Task: estimate the DFT-PBE result for rhombohedral Cd2S4SeZn3 (R3m, rhombohedral) (same cell size and shape as Mg2Zn3S4Se).
Answer: calculated bandgap 1.75 eV

Q: What does DFT-PBE give for zinc-blende GaP (F-43m) (+0.8% biaxial strain in the (001) plane)?
A: The density ρ is 3.975 g/cm3, the mean nearest-neighbour distance is 2.391 angstrom, the d_min(P–first shell) is 2.391 angstrom, the distance from P to its farthest first-shell neighbor is 2.391 angstrom and the strain along the (001) plane normal is -0.677 %.
In experiments on unstrained GaP (cubic -43m, F-43m), the density is 4130 kg/m³.

Task: estimate the r2SCAN+rVV10 result for monoclinic Ge4Se3Te (Pm, monoclinic) (-3% biaxial strain in (001), no Poisson relaxation).
Answer: mean nearest-neighbour distance 2.564 angstrom and d_min(Ge–first shell) 2.537 angstrom

Task: estimate the DFT-PBEsol result for tetragonal Ba2O6SnZr (P4/mmm, tetragonal).
Answer: G_VRH 96.78 GPa, polycrystalline Young's modulus (Hill) 241.1 GPa, elastic stiffness coefficient c11 302.5 GPa, elastic stiffness coefficient c12 82.68 GPa and elastic stiffness coefficient c13 85.39 GPa

Q: What does revPBE+D3(BJ) give for a sheet of Bi3SbTe6 (+2.4% uniaxial strain along a shortest lattice vector, other dimensions held)?
A: The calculated lowest direct band-gap energy E_dir is 1.076 eV.

Q: What does DFT-PBE give for Co4GeSi3 (R3)?
A: The a-axis length is 6.335 angstrom, the lattice parameter c is 7.818 angstrom, the density ρ is 7.197 g/cm3, the mean nearest-neighbour distance is 2.338 angstrom, the d_min(Co–first shell) is 2.326 angstrom and the distance from Co to its farthest first-shell neighbor is 2.798 angstrom.

Q: What does DFT (r2SCAN) give for monoclinic Al9NbZr2 (C2/m, monoclinic) (same cell size and shape as Ti2NbAl9)?
A: The mean nearest-neighbour distance is 2.685 angstrom and the mean distance between the zirconium site and the 12 closest atoms is 2.823 angstrom.

Q: What does DFT-PBE give for Fe2O3 (R-3c) (-2% uniaxial strain along [0001])?
A: The magnetization M is 0.40 μB/atom.
Experimentally, unstrained Fe2O3 (α (hematite), R-3c) has a saturation moment per atom of 0.002 μB (in a saturating field, along perpendicular to [111], weak ferromagnetic moment of canted antiferromagnet).

Task: estimate the DFT (LDA) result for TaWN2 (P-6).
Answer: calculated bandgap 0.00 eV

Task: estimate the DFT (r2SCAN) result for orthorhombic Ga4Na9 (Cmcm, orthorhombic).
Answer: average volume per atom 25.8 Å^3/atom

Task: estimate the DFT-PBEsol result for Li8TiO6 (R-3) (remark: doubtful).
Answer: conduction-band effective mass 3.68 m0

Task: estimate the DFT (LDA) result for GaVO2Se2 (P-6m2) (on the lattice of InVO2Se2).
Answer: maximum site-projected spin moment 0.000 Bohr magnetons

Q: What does DFT-PBEsol give for trigonal CdSeTe3Zn3 (P3m1, trigonal) (pressurized to 3 GPa)?
A: The average volume per atom is 26.4 Å^3/atom.

Q: What does SevenNet-0 (machine-learned potential) give for MgPbB4C4 (P2/m)?
A: The lowest zone-centre optic mode frequency (negative when imaginary) is 16.77 cm^-1.

Q: What does DFT-PBEsol give for tetragonal HgPb2SnTe4 (P4/mmm, tetragonal) ((110) in-plane biaxial strain of +1.5%)?
A: The a-axis length is 4.464 angstrom, the lattice parameter c is 12.90 angstrom, the density ρ is 8.039 g/cm3, the mean nearest-neighbour distance is 3.128 angstrom, the d_min(Hg–first shell) is 3.127 angstrom and the distance from Hg to its farthest first-shell neighbor is 3.285 angstrom.

Q: What does MACE-MPA-0 (machine-learned potential) give for monoclinic GeN8Si5 (Pm, monoclinic) (+4.5% biaxial strain in (001), no Poisson relaxation)?
A: The ΔE vs. the undeformed cell is 64.18 meV per atom and the mean in-plane stress σ∥ (positive = tensile) is 18.63 GPa.

Task: estimate the DFT (r2SCAN) result for NbTi3O8 (P2/m) (+2% biaxial strain in the (010) plane, other dimensions held).
Answer: mean nearest-neighbour distance 1.987 angstrom, d_min(O–first shell) 1.948 angstrom and distance from O to its farthest first-shell neighbor 2.072 angstrom

Q: What does DFT-PBEsol give for rhombohedral Bi2FeO6Ru (R3, rhombohedral)?
A: The average volume per atom is 12.1 Å^3/atom.

Q: What does RPBE give for orthorhombic Ge4HfTaZr2 (Pmmm, orthorhombic) ((010) in-plane biaxial strain of +1%)?
A: The electronic density of states near the Fermi level (within about 0.2 eV) is 0.467 states/eV per atom.

Q: What does DFT-PBE give for rhombohedral LiNiO9P3 (R3, rhombohedral)?
A: The formation energy from the elements is -1.95 eV per atom.

Task: estimate the SevenNet-l3i5 (machine-learned potential) result for monoclinic Ga2GdInO6 (Cm, monoclinic).
Answer: G_VRH 48.28 GPa, polycrystalline Young's modulus (Hill) 125.7 GPa, VRH Poisson's ratio 0.302, longitudinal wave velocity of the polycrystalline aggregate 5.125 km/s, transverse sound velocity vt of the polycrystalline aggregate 2.729 km/s and elastic Debye temperature θD 386.1 K

Q: What does revPBE give for an atomically thin sheet of GeS (same cell size and shape as SnS)?
A: The conduction-band effective mass is 0.31 m0.

Task: estimate the DFT (r2SCAN) result for tetragonal CdTl (P4/mmm, tetragonal).
Answer: electronic density of states near the Fermi level (within about 0.4 eV) 0.406 states/eV per atom

Task: estimate the SCAN result for orthorhombic AgLiO6Ta2 (Cmmm, orthorhombic) (pressurized to 12 GPa).
Answer: conduction-band effective mass 0.42 m0